Task: estimate the r2SCAN+rVV10 result for the (10-1) surface of MnTe2S6 (C2/m) (ending in S over Te).
Answer: surface relaxation Δz of the outer S atoms (relative to the slab center, outward positive) 0.02 Å

Q: What does DFT (r2SCAN) give for zinc blende boron monoarsenide (110) (outermost layer BAs, subsurface BAs)?
A: The surface relaxation Δz of the outer B atoms (relative to the slab center, outward positive) is -0.37 Å and the surface relaxation Δz of the outer As atoms (relative to the slab center, outward positive) is 0.17 Å.

Task: estimate the DFT (r2SCAN) result for the (130) face of Sr-La-Ga compound SrLaGa3 (Cmcm) (outermost layer Ga, subsurface Ga and La).
Answer: surface relaxation Δz of the outer Ga atoms (relative to the slab center, outward positive) -0.24 Å

Task: estimate the r2SCAN+rVV10 result for HgIn4P4S (11-20) (R3m) (outermost layer HgIn4P4S, subsurface HgIn4P4S).
Answer: surface relaxation Δz of the outer In atoms (relative to the slab center, outward positive) -0.43 Å, surface relaxation Δz of the outer P atoms (relative to the slab center, outward positive) 0.25 Å, surface relaxation Δz of the outer Hg atoms (relative to the slab center, outward positive) -0.65 Å and surface relaxation Δz of the outer S atoms (relative to the slab center, outward positive) 0.08 Å